Crystal; Case; Functional; W-Br distance (center to ligand) [Å]; Smallest Br-W-Br angle [degrees]; Largest Br-W-Br angle [degrees]
gaseous WBr4; name: tungsten tetrabromide; ωB97X-D3(BJ); 2.379; 109; 110